First-principles data

Au$_{5}$Sr (P6/mmm, #191), keeping the SrPt$_{5}$ lattice by BEEF-vdW -> density of electronic states g(E) within roughly 0.2 eV on either side of the Fermi level 0.410 states/eV per atom
La2NiZn (Fm-3m), on the lattice of Y2NiZn by r2SCAN meta-GGA -> magnetic moment per atom 0.00 μ_B/atom